Compound & Case & Functional & VBM depth below vacuum [eV] & expt. \\
\hline
alpha-quartz SiO$_2$(0001) surface & 5.5 Å thick & HSE06@PBE & 9.61 & SiO2 (amorphous): ionisation energy = 9.4 eV \\